Computed values

β-Si3N4(0001) with 6.0 NH2 and 6.0 NH per nm², surface N atom (bonded to H and Si, and to N of the adsorbate; level with the adsorbate-free surface's top heavy atom) beside reacted atomic N (turned into NH (with H from the slab, on N)), coverage 0.67 per nm² / HSE06 ΔSCF on r2SCAN+rVV10 geometries (remark: its lab check passed, but had no case like this; other products may be lower) / N 1s core ionization energy (relative to the vacuum level of the surface with no adsorbate, calibrated using one experimental peak): 403.33 eV / N 1s CLS relative to the substrate component: 2.89 eV
F2 adsorbed on bare Cu(100), coverage 0.99 per nm², reacted: split into 2 × F (on Cu), 1 F-F bond opened / RPBE / d<sub>min</sub>(F_ads-Cu_surf): 2.00 Å
baddeleyite (ZrO<sub>2</sub>), interstitial tantalum (Ta<sub>i</sub>) diffusion, path: the lowest for long-range travel along one line, charge +2 / r2SCAN (remark: a rival form or path lies close; the supercell may bias an open shell's anisotropy; not checked against measurements) / slope of migration energy vs. tensile biaxial strain in the (001) plane: -104 meV/% / strain sensitivity of the diffusion (migration) barrier, ∂E<sub>m</sub>/∂ε, uniaxial stress along [100], tension positive: 24 meV/%
reaction HfH(cyclo[CCHCHCHCH])* → Hf(cyclo[CCHCHCHCH])* + H* on Hf/N-terminated HfN(100) / harmonic transition-state theory on optB88-vdW//rev-vdW-DF2 (remark: the same calculation in rev-vdW-DF2 missed its lab check on barriers) / log10(k<sub>f</sub>/s⁻¹) at 200 °C: -0.2 / log10(k<sub>f</sub>/s⁻¹) at 300 °C: 2.2 / log10(k<sub>f</sub>/s⁻¹) at 400 °C: 3.9 / log10 of the reverse reaction rate per site in s⁻¹ at unit coverages and 300 °C: 9.7
CdTe, P<sub>Te</sub>-P<sub>Te</sub> pair, C1-symmetric defect with net charge +2 / HSE06 at r2SCAN's lattice / length of the defect's P-P bond from a single-k-point calculation in a supercell of 64 sites: 2.211 Å
amorphous In-Ga-Zn oxide (In:Ga:Zn = 10:1:1), O atom (bonded to 3 In and 1 Zn; 3.24 Å from the defect) at interstitial H (charge +1; as a hydroxyl; nearest metals In at 2.5 Å, In at 2.6 Å, In at 2.6 Å, In at 2.8 Å and In at 3.1 Å) / r2SCAN (remark: not checked against measurements; a learned potential made the glass; includes a lasting rearrangement of the glass; without the cell's charged background, about 0.2 eV higher per unit of positive charge; with the core hole its sign may differ) / initial-state O 1s core-level binding energy shift relative to the O average in the defect-free film: 0.41 eV / initial-state O 1s core-level binding energy shift relative to the same atom in the defect-free structure: -0.02 eV
h-BN, N<sub>B</sub>-Al<sub>B</sub> pair, at the measured lattice, charge +1, spin 1/2, about C1 symmetry, nucleus: N with 1 N at 1.34 Å, 1 B at 1.46 Å and 1 Al at 1.80 Å, 1.34 Å from the atom with the most spin / r2SCAN on HSE06 geometries (remark: in a test radical the isotropic part was over 25% off the all-electron value) / isotropic hyperfine parameter A<sub>iso</sub> of ¹⁴N: 7.31 MHz / dipolar hyperfine coupling T of ¹⁴N (A∥ = A<sub>iso</sub> + 2T): 7.98 MHz
Al<sub>3</sub>Ta in I4/mmm, D0₂₂, [100] uniaxial-stress tension (transverse and shear stresses zero) / r2SCAN (remark: past the first instability in r2SCAN) / [010] lateral strain at a longitudinal tensile strain of 13.8%: -5.3 % / [010] lateral strain at a longitudinal tensile strain of 14.6%: -5.9 % / [010] lateral strain at a longitudinal tensile strain of 15%: -6.3 % / [010] lateral strain at a longitudinal tensile strain of 15.6%: -7.0 % / [010] lateral strain at a longitudinal tensile strain of 16.2%: -8.8 % / [010] lateral strain at a longitudinal tensile strain of 17.5%: -19.2 %
amorphous-phase GeSe<sub>2</sub>, reaction Se-Se + HCl → Se-Cl + H-Se of one molecule with one Se-Se bond, at one 2.44 Å bond picked as typical, with the attacked Se bonded to 1 Ge and 1 Se, and the leaving Se to 1 Ge and 1 Se at an angle of 93° to the bond / r2SCAN+rVV10 (remark: not checked against measurements; a learned potential made the glass) / reactant complex energy with respect to the isolated molecule and the empty glass: -0.47 eV
amorphous indium gallium zinc oxide with an atomic ratio of In:Ga:Zn = 1:4:1, Ga atom (bonded to 5 O and 1 H; to 5 O without the defect; 1.83 Å from the defect) at interstitial H (charge -1; as H on metal; nearest metals Zn at 1.6 Å, Ga at 1.8 Å, Ga at 2.4 Å, Ga at 2.8 Å and Ga at 2.9 Å) / r2SCAN (remark: not checked against measurements; a learned potential made the glass; usually not the lowest form at this charge; includes a lasting rearrangement of the glass; without the cell's charged background, about 0.2 eV higher per unit of positive charge; with the core hole its sign may differ) / initial-state Ga 1s core-level binding energy shift relative to the Ga average in the defect-free film: -0.02 eV / initial-state Ga 1s core-level binding energy shift relative to the same atom in the defect-free structure: -0.36 eV
Ag in Fm-3m, stretched along [111], otherwise unconstrained / PBEsol / true tensile stress σ at ε = 1%: 1.32 GPa / true tensile stress σ at ε = 2.5%: 3.25 GPa / true tensile stress σ at ε = 5%: 6.24 GPa / true tensile stress σ at ε = 7.5%: 8.79 GPa
gallium zinc oxide (amorphous, 1 Ga per 2 Zn), metal with a share of the trapped electrons at interstitial H (charge -1; with two electrons trapped on metals) / HSE06 ΔSCF on r2SCAN geometries (remark: not checked against measurements; a learned potential made the glass; without the cell's charged background, about 0.2 eV higher per unit of positive charge; some sites may ionize in a larger cell; most sites include a lasting rearrangement of the glass; most sites are probably less stable than at charge +1) / Zn 2p BE shift vs. the defect-free film's Zn mean (average of 38 Zn sites): -0.26 eV / Zn 2p BE shift vs. the defect-free film's Zn mean (lowest of 38 Zn sites): -0.84 eV / Zn 2p core-level binding energy shift relative to the Zn average in the defect-free film (maximum over 38 sites where the atom is Zn): 0.52 eV / ΔE<sub>B</sub>(Zn 2p) relative to the Zn average in the defect-free film (mean of the 7 sites coordinated to 2 O): 0.17 eV / ΔE<sub>B</sub>(Zn 2p) relative to the Zn average in the defect-free film (mean of the 30 sites coordinated to 3 O): -0.35 eV
Si, N<sub>i</sub>-Te<sub>Si</sub> pair, ground-state configuration in each charge state / r2SCAN / algebraically smallest eigenvalue of P<sub>ij</sub>, the elastic dipole tensor, in the +1 charge state with E<sub>F</sub> at the valence-band edge (positive if the crystal expands): 8.6 eV / intermediate principal value of the elastic dipole tensor (positive = expansive) for charge state +1, Fermi level at the VBM: 8.8 eV / highest principal component of the elastic dipole tensor, P<sub>max</sub> (charge state +1, Fermi level at the valence band maximum, positive for expansion of the host): 22.9 eV
amorphous indium gallium zinc oxide with an atomic ratio of In:Ga:Zn = 2:3:1, O atom (neighbours In at 2.08 Å (which has 5 O), Ga at 2.11 Å (5 O), In at 2.14 Å (5 O), Zn at 2.14 Å (4 O); 2.79 Å from the defect) at an O vacancy (charge +2; the missing O was bonded to 1 In, 1 Ga and 1 Zn; nearest metals Zn at 2.3 Å, In at 2.4 Å, Ga at 2.6 Å, In at 3.0 Å and In at 3.2 Å), convolved with a 1 eV broadening function, energies calibrated on the observed peak of ZnO / LAK with a full core hole on r2SCAN geometries (remark: not checked against measurements; a learned potential made the glass; includes a lasting rearrangement of the glass) / cross section at the 1st of 3 maxima in the O K-edge NEXAFS spectrum: 0.72 Mb / X-ray absorption cross-section σ at the 2nd of 3 O K-edge peaks: 0.72 Mb / oxygen K-edge X-ray absorption cross section at peak 3 of 3: 0.93 Mb
amorphous indium gallium zinc oxide with an atomic ratio of In:Ga:Zn = 3:2:1, O atom (bonded to 2 In and 1 Ga; 3.37 Å from the defect) at an O vacancy (charge 0; the missing O was bonded to 1 In, 2 Ga and 1 Zn; nearest metals In at 1.6 Å, Ga at 1.6 Å, Ga at 2.7 Å, Zn at 3.1 Å and Ga at 3.2 Å) / LAK on r2SCAN geometries (remark: such values missed their lab check; a learned potential made the glass; the structure isn't a minimum in HSE06) / NQCC C_Q for ¹⁷O: 3.70 MHz
Si0.5Ge0.5(100)-(2×1), with one H on each dimer atom, Cl atom (in Cl3Ga; bonded to Ga; one of 2 alike) of reacted GaCl3 (inserted into a surface Ge-Si bond), coverage 0.82 per nm² / r2SCAN on r2SCAN+rVV10 geometries (remark: one random arrangement of the alloy; other products may be lower) / Q<sub>Bader</sub> of Cl (ground state): -0.58 e / atoms-in-molecules (AIM) charge on Cl with the core vacancy present and its charge counted: 0.10 e / gain in QTAIM electron population of the adsorbate due to the core hole (exaggerates the charge transfer): 0.35
α-quartz SiO2 in P3221, Zr on Si's site next to a vacancy of O, net spin 1 μB at charge +1 and 0 μB at charge 0 / HSE06 (remark: one charge is never the lowest (negative U); such values missed their lab check) / structural relaxation energy of the q = +1 state from the atomic positions of the q = 0 state: 1.42 eV / Huang-Rhys parameter for charge state +1, from the relaxed geometry of charge state 0: 32 / effective phonon energy ħΩ in charge state +1, along the +1/0 configuration coordinate: 37 meV / structural relaxation energy of the q = 0 state from the atomic positions of the q = +1 state: 1.57 eV / Huang-Rhys parameter for charge state 0, from the relaxed geometry of charge state +1: 30 / effective phonon energy ħΩ in charge state 0, along the +1/0 configuration coordinate: 46 meV
monolayer PtS2 on a polar monolayer of α-In2Se3-type Ga2Te3, 2×2 on √3×√3 cells, rotated by 30°, the polar layer strained to fit, the polar layer's dipole towards PtS2, which lies on its fourfold side / rev-vdW-DF2 (remark: not checked against measurements; rough, as the gap is nearly or fully closed; sensitive to the choice of valence shells) / layer-layer binding energy: 14.68 meV/Å² / vertical separation between the closest atomic planes of neighboring layers: 3.430 Å
a-InGaZnO<sub>4</sub> terminated by OH at an areal density of 6.9 nm⁻², band of the O-H stretch of OH bonded to Ga and In (one mode per cell) at the reacting site after the step O-H* + O-SiH2(NHtBu)* → (O)2SiH2* + tBuNH2 (earlier: SiH2(NHtBu)2 binds at O-H and loses NHtBu as tBuNH2), cell covering 1.2 square nanometres / r2SCAN+rVV10 (remark: not checked against measurements; one small patch, and a learned potential made the glass; the product may have lower forms) / infrared intensity per cell for polarization perpendicular to the surface: 4.6 km/mol
Ru(CO)<sub>4</sub>(a) → Ru(CO)<sub>3</sub>(a) + CO(a) on Al-terminated RuAl(100) with 1.9 adsorbed CH<sub>3</sub>CH(CH<sub>2</sub>)CH<sub>3</sub> per nm², 1.07 nm² of surface per periodic cell / harmonic transition-state theory on RPBE//rev-vdW-DF2 (remark: may be too fast, as any rise to the separated fragments isn't counted) / log10 γ (reaction probability per gas-phase collision with the surface, no blocking by the layer, 300 °C): 0.0
indium gallium oxide (amorphous, 1 In per 1 Ga), Ga atom (with a share of the trapped electrons; neighbours O at 1.88, 1.95 and 1.99 Å; nearest metal Ga at 2.55 Å; 1.69 Å from the defect) at an O vacancy (charge 0; the missing O was bonded to 1 In and 2 Ga; nearest metals Ga at 1.5 Å, Ga at 1.7 Å, In at 2.3 Å, In at 3.5 Å and In at 3.6 Å) / HSE06 on r2SCAN geometries (remark: such values missed their lab check; a learned potential made the glass) / C_Q (e²qQ/h) of ⁷¹Ga: -20.2 MHz / η<sub>Q</sub>: 0.23
bare bixbyite Y2O3(111), recoil ejection of O from the surface, outward normal impulse on an outermost oxygen atom bound to the surface via 3 yttrium neighbors, 1.94 nm² simulation cell at 0 K / r2SCAN molecular dynamics (remark: not checked against measurements) / critical recoil energy: 9.89 eV / threshold recoil energy / frozen-atom removal energy: 1.03
bilayer of BiTeBr (Te-Bi-Br from the bottom) midway between AbC AcB and AbC BaC stacking, bottom-up stacking notation, uppercase anions / rev-vdW-DF2 (remark: not checked against measurements; sensitive to the choice of valence shells) / relative energy ΔE (reference: AbC AcB stacking): 18.28 meV per unit cell / vertical separation between the closest atomic planes of neighboring layers: 3.227 Å
reaction HCl + Sc(OH)<sub>2</sub>(NHScCl<sub>2</sub>(H<sub>2</sub>O))(H<sub>2</sub>O) → Sc(OH)<sub>2</sub>(NH<sub>2</sub>)(H<sub>2</sub>O) + ScCl<sub>3</sub>(H<sub>2</sub>O) in water, in pure water, 1 M undissociated molecules, continuum solvation only / ωB97M-V/C-PCM//B3LYP-D4 (remark: checked against only a few measurements) / G(products) − G(reactants) at 25 °C: -79.3 kJ/mol
clean AlN(10-10) slab, band of the antisymmetric C-H stretch of CH3 bonded to N (mixed with the C-H stretch of CH3 bonded to N; the 2nd highest in wavenumber of 3 such; 7 modes per cell) at the reacting site after the step Hf(NMe2)4 → Hf(NMe2)3* + NMe2*, cell covering 0.9 square nanometres / PBEsol (remark: not checked against measurements; the product may have lower forms; rough, from few k-points) / sum of the two in-plane components of the infrared intensity per cell: 170 km/mol
indium gallium oxide (amorphous, 2 In per 1 Ga), O atom (bonded to 2 In and 1 Ga at 1.95 to 2.13 Å), sample 6, generated by quenching, no defect introduced / HSE06 on r2SCAN geometries (remark: such values missed their lab check; a learned potential made the glass) / NQCC C_Q for ¹⁷O: 6.20 MHz
Ir in Fm-3m, random substitution of iridium by bromine, c = 2.9/100 per lattice site, no phonons, direction-averaged / LDA + Kubo-Greenwood on PBEsol geometries / residual electrical resistivity: 14.8 micro-ohm cm / residual resistivity per unit defect concentration: 5.1 μΩ cm per % of sites
a Si vacancy with added 3 H near the interface of pseudomorphic Si0.75Ge0.25 on Si(001), 3.4 Å into the Si0.75Ge0.25 from interface 1 / HSE06 (remark: one site in one model; not checked against measurements) / binding energy against dissociation into 3 free H atoms (positive = bound), with charge +1 conserved: 9.01 eV / E<sub>b</sub>(3 H), free-atom reference, positive if bound, E<sub>F</sub> = E<sub>VBM</sub> + E<sub>g</sub>/2 of Si<sub>0.75</sub>Ge<sub>0.25</sub>: 8.64 eV / energy to remove 3 H atoms to the free-atom limit, Fermi level at the bottom of the Si<sub>0.75</sub>Ge<sub>0.25</sub> conduction band: 7.98 eV
aqueous cleavage of the Si-O bond of Si(CH<sub>2</sub>CH<sub>2</sub>CF<sub>3</sub>)(OH)<sub>2</sub>-OSiH<sub>3</sub> (a cluster model of a low-k film or a silane's monolayer) by H<sub>3</sub>PO<sub>4</sub>, 3 additional explicit water molecules, 1 M etchant, associative mechanism / PBE0-D3(BJ)/SMD//B3LYP-D4 (remark: this method missed its lab check; a lower path may exist) / Δ‡G at 25 °C (greatest increase from the reactants or any preceding local minimum): 77.7 kJ/mol / log10 of the reaction rate per bond in 1/s from the Eyring equation at 25 °C with 1 M etchant: -0.8
bare Ge(100), with buckled dimers (p(2×2)), band of the rock of CH3 bonded to N (mixed with the antisymmetric N-C stretch of CH3 bonded to N; the 3rd highest in wavenumber of 3 such; 7 modes per cell) at the reacting site after the step Hf(NMe2)4 → Hf(NMe2)3* + NMe2*, 1.3 nm² cell / r2SCAN+rVV10 (remark: not checked against measurements; the product may have lower forms) / infrared intensity per cell for polarization perpendicular to the surface: 2.7 km/mol
unsupported (101) slab of rutile TiO<sub>2</sub> (space group P42/mnm) containing 6 cation layers, p(2×1), both faces with 1 O replaced by 2 Cl apiece, per 50 Å² cell / r2SCAN+rVV10 (remark: not checked against measurements) / avg. bond length of surface O (CN = 3): 1.99 Å / mean net Bader charge of surface O coordinated to 3 metal atoms: -1.17 e
AlAs:C (F-43m, N_C = 3.4×10²⁰ cm⁻³, 1.56% of As sites), neutral dopants arranged periodically, fixed undoped r2SCAN cell, without spin-orbit interaction / r2SCAN (remark: not checked against measurements) / shift of the valence band maximum on doping, referenced to the host atomic cores: 0.033 eV / spectral weight retained by the valence band edge: 99 % / carbon character of the valence band edge: 0.9 % / host-core-aligned shift of the conduction band minimum (CBM) with doping: 0.017 eV / spectral weight retained by the conduction band edge: 99 % / C character at the bottom of the conduction band: 0.5 %